Simulation summary

At the rev-vdW-DF2//r2SCAN+rVV10 level, the reaction Zn (adatom) + In (top layer) → Zn (top layer) + In (adatom) (incorporation of an adatom) on bare InAs(110) (1.57 nm² cell) (remark: not checked against measurements) shows an incorporation energy, with negative values meaning that incorporation is favored of -0.49 eV.